When NaInHfF6 (P312) (+2% biaxial strain in the (10-10) plane) is calculated with DFT-r2SCAN, the strain energy per atom is 0.543 meV atom⁻¹ and the ⟨σ∥⟩ (tension positive) is 0.511 GPa. When cubic Bi2HgSn (#225) (4.5 GPa) is calculated with DFT-r2SCAN, the a is 7.537 Å, the ρ is 11.44 g/cm^3, the mean nearest-neighbour distance is 3.263 Å, the smallest first-neighbour distance of tin is 3.263 Å, the maximum first-shell Sn–neighbour separation r_max is 3.263 Å and the relative volume change is -7.103 %. When orthorhombic ordered Sn0.5Ge0.5O2 (#65) (biaxial ε∥ = +1.2%, (100) plane) is calculated with DFT-PBEsol, the direction-averaged hole mass mh (harmonic mean) is 1.398 mₑ, the strain energy per atom is 4.523 meV atom⁻¹ and the ⟨σ∥⟩ (tension positive) is 5.708 GPa. When monoclinic Cu2Se3Si (#9) (biaxial ε∥ = +1.5%, (100) plane) is calculated with DFT-r2SCAN, the mean atomic volume is 21.1 A^3/atom.